Computed values

Within DFT-r2SCAN, fcc Al Σ5 (310)[001] symmetric tilt grain boundary with Ti segregant (substitutional at Al site, 3.96 solute atoms/nm²) (remark: the solute's site lies off the boundary plane; the solute changed the boundary's structure) is found to have a shortest Ti-Al distance of 2.76 Å and an expansion normal to the boundary, relative to the clean one of 0.12 Å.